First-principles data

## bronze-phase titanium dioxide
r2SCAN results
theoretical lowest direct bandgap: 3.26 eV
experimental value: TiO2 (anatase, I41/amd): smallest direct gap = 3.5 eV

## Mg3Ga2Te2O12 (C2)
the learned potential PET-MAD, at its own relaxed structure and not DFT's results
volume after relaxation with a machine learning potential: 11.35 Å3/atom
MLIP formation energy (MLIP-relaxed structures): -1.902 eV atom⁻¹
machine-learned force field energy above the hull of competing phases at MLFF-optimised geometries: 100 meV per atom